We ran LDA on Ga2AlP3(11-20) surface (No. 156) (film 3.9 angstroms in thickness) and found that its ionization potential is 5.92 eV.
We ran GGA-PBE on GaAl4P3As2(100) surface (No. 44) (film 7.9 angstroms in thickness) and found that its ionization potential is 5.52 eV.
When a 2D sheet of Mo3SSe3Te2 (No. 8) (2-layer-thick film) is calculated with LDA (remark: doubtful), the ionization potential is 5.34 eV.
We ran LAK on wolframite indium niobate(001) surface (film 10.3 angstroms in thickness) and found that its ionization potential is 7.08 eV.
We ran r²SCAN on GaAl2P3(100) surface (No. 119) (film 3.9 angstroms in thickness) and found that its ionization potential is 6.15 eV.
We ran HSE06 on a 2D sheet of hafnium diselenide (HfSe2) and found that its ionization potential is 5.96 eV.
When Ti2Pt2GeSi(11-20) surface (No. 160) (film 8.3 angstroms in thickness) is calculated with GGA-PBEsol, the ionization potential is 4.28 eV.
We ran LDA on S substituting for I in a sheet of CdI2 (under +1% of biaxial strain in its plane, 4.17% S) and found that its ionization potential is 6.49 eV.
In the lab, InP (F-43m) shows an ionisation energy of 5.85 eV. We ran HSE03 on wurtzite indium phosphide(10-10) surface (film 3.6 angstroms in thickness) and found that its ionization potential is 5.62 eV.
As measured, MgO (Fm-3m) has an ionisation energy of 9.1 eV (UPS). When h-magnesium oxide(11-20) surface (No. 194) (film 8.8 angstroms in thickness) is calculated with r²SCAN+D3(BJ), the ionization potential is 5.54 eV.
We ran GGA-PBE on A-type lanthana(11-20) surface (film 3.9 angstroms in thickness) and found that its ionization potential is 4.03 eV.
When the (11-20) surface of Sn2GeSi (P3m1) (8.4 Å film, hydrogen-capped) is calculated with GGA-PBEsol, the ionization potential is 4.57 eV.
We ran GGA-PBEsol on the (110) facet of behierite (BTaO4) (film 13.2 angstroms in thickness) and found that its ionization potential is 8.03 eV.
When a (10-10) film of GaSb (about 11 Å thick, with As for the outermost Sb) is calculated with HSE06@PBE, the ionization potential is 5.03 eV.
We ran r²SCAN on a 2D sheet of HfTiS2Se2 and found that its ionization potential is 5.89 eV.
When GeSiO4(001) surface (No. 14) (film 4.7 angstroms in thickness) is calculated with HSE06@PBE, the ionization potential is 8.70 eV.
When rock-salt calcium sulfide(001) surface (film 8.5 angstroms in thickness) is calculated with GGA-PBEsol, the ionization potential is 4.83 eV.
When BaSrO2(11-20) surface (No. 166) (film 5.7 angstroms in thickness) is calculated with r²SCAN, the ionization potential is 2.68 eV.
We ran r²SCAN+D4 on a 2D sheet of Al2SeS (No. 160) (1L) and found that its ionization potential is 6.31 eV.
When a 2D sheet of Sb4S3Se3 (No. 26) (1L) is calculated with PBE0@PBE (remark: doubtful), the ionization potential is 6.02 eV.
We ran PBE0@PBE on Hf3SiO8(100) surface (No. 65) (film 9.9 angstroms in thickness) and found that its ionization potential is 8.08 eV.
We ran PBE+D3 on a 2D sheet of MgSnI4Br2 and found that its ionization potential is 6.57 eV.
When wurtzite-derived magnesium germanium nitride(010) surface (film 10.0 angstroms in thickness) is calculated with GGA-PBEsol, the ionization potential is 5.52 eV.
We ran HSE06 on a 2D sheet of MoSeTe (No. 6) (1L) and found that its ionization potential is 5.34 eV.
We ran HSE06@PBE on the (001) surface of rock-salt RbF (Fm-3m) (8.6 Å film) and found that its ionization potential is 7.46 eV.
We ran AM05 on a 2D sheet of Ga2BiSbTe6 (remark: doubtful) and found that its ionization potential is 5.02 eV.
When a 2D sheet of copper indium telluride (CuInTe2) (No. 115) (1L) is calculated with r²SCAN+D3(BJ), the ionization potential is 4.82 eV.
We ran PBEsol+U+D3 on AgCu3O2(0001) surface (No. 166) (film 6.1 angstroms in thickness) and found that its ionization potential is 5.73 eV.
When In2AsSb(11-20) surface (No. 156) (film 9.0 angstroms in thickness) is calculated with GGA-PBE, the ionization potential is 4.89 eV.
We ran GGA-PBEsol on ScInN2(11-20) surface (No. 156) (film 5.3 angstroms in thickness) and found that its ionization potential is 4.43 eV.
We ran GGA-PBE on hexagonal diamond tin(0001) surface (7.7 Å thick hydrogen-passivated film) and found that its ionization potential is 4.66 eV.
In the lab, BiSeI (Pnma) shows an ionisation energy of 6.3 eV (approximate, BiOI contamination on sample surface). We ran GGA-PBEsol on the (010) facet of bismuth selenoiodide (BiSeI) (No. 62) (film 4.2 angstroms in thickness) and found that its ionization potential is 6.02 eV.